Calculated properties

We ran DFT-r2SCAN on CdClO3V [Pnma, no. 62] (calculated at 300 K) and found that its frequency at 50% cumulative lattice thermal conductivity is 61 cm⁻¹ and its frequency at 90% cumulative lattice thermal conductivity is 512 cm⁻¹.